Computed values

Compound  System  Method  Remark  Result
low-density non-crystalline InGaZnO4 (mass density 5.53 g/cm³)  Zn atom (bonded to 4 O at 1.92 to 2.10 Å), sample 4, generated by quenching, no defect introduced  r2SCAN  such values missed their lab check; a learned potential made the glass; the sign means little, as η is near 1  C_Q (e²qQ/h) of ⁶⁷Zn 21.6 MHz; electric-field-gradient (EFG) asymmetry η 0.90
a-In-Zn-O (cation ratio In:Zn = 1:3)  Zn atom (bonded to 5 O at 1.98 to 2.43 Å), sample 3, generated by quenching, no defect introduced  r²SCAN with semicore states  such values missed their lab check; a learned potential made the glass  C_Q (e²qQ/h) of ⁶⁷Zn -21.3 MHz
a-InGaZnO (In:Ga:Zn = 1:3:2)  Zn atom (bonded to 4 O; 3.66 Å from the defect) at an O vacancy holding one H (charge +1; as H on metal; the missing O was bonded to 1 In, 1 Ga and 1 Zn; nearest metals Zn at 1.8 Å, In at 2.2 Å, Ga at 2.7 Å, Zn at 3.3 Å and Zn at 3.7 Å)  HSE06 on r²SCAN geometries  such values missed their lab check; a learned potential made the glass  C_Q (e²qQ/h) of ⁶⁷Zn 19.0 MHz